Calculated properties

Task: estimate the GGA-PBEsol result for a zinc-on-iron substitution in TlFe₂Se₂ (I4/mmm) (1 out of 10) (remark: doubtful: it relaxed to a cell whose proportions differ from the given one's by over 8%).
Answer: energy of substitution -0.06 eV

Task: estimate the SevenNet-l3i5 (machine-learned potential) result for neutral interstitial calcium in Ca₅P₃H (P6₃/mcm) (36-atom simulation cell, with respect to the elemental phases).
Answer: formation energy E_f 1.71 eV

Task: estimate the r²SCAN result for a germanium-on-silicon substitution in CeSi₂ (I4₁/amd) (1 out of 20).
Answer: electronic DOS in a window of about ±0.4 eV centered on the Fermi energy 1.958 states/eV per atom

Q: What does optPBE-vdW give for the (110) MnGe₄Se₅ surface (I4) (d_slab = 12.3 Å)?
A: The net spin moment is 0.50 μ_B/atom.

Q: What does HISS give for Zn₃Ni₂PtZr₃ (P6̄2m)?
A: The electronic DOS in a window of about ±0.2 eV centered on the Fermi energy is 0.506 states/eV per atom.

Task: estimate the PET-OMat-S (machine-learned potential) result for Pb₅Se₂Te₃ (I4/mmm).
Answer: cell volume per atom 33.3 A^3/atom

Q: What does TASK give for a two-dimensional structure of Sn₂TeSe₆ (C2/m) (layer count 2)?
A: The electron affinity χ is 4.75 eV.

Q: What does r²SCAN give for Li substituting for Pd (14-fold site) in Mg2Pd5P2 (P4/mmm) (1 in 20)?
A: The energy of substitution is 0.32 eV.

Task: estimate the r²SCAN result for the (100) Ni₃PtFe₃ surface (I4mm) (d_slab = 3.8 Å) (remark: doubtful: the cell's symmetry or starting geometry may have kept it from a lower structure).
Answer: WF 4.14 eV

Task: estimate the GGA-PBEsol result for the (010) surface of FeCr2Se4 (C2/m) (3.6 Å film).
Answer: electronic DOS in a window of about ±0.2 eV centered on the Fermi energy 0.871 states/eV per atom, spin polarisation near the Fermi level -12.83 % and largest atomic spin magnetic moment 1.936 μ_B

Q: What does mBEEF give for a germanium-on-aluminum substitution (site 4 of 4) in Al₄In₂N₃P₃ (P3m1) (1 out of 12) (remark: doubtful: it includes the strain energy of another functional's geometry)?
A: The energy of substitution is 1.79 eV.

Q: What does EAM (force field) give for CuPd₂Ni₂ (Cmcm)?
A: The v_t (polycrystal) is 2.042 km/s and the Debye temperature (elastic) is 292.1 K.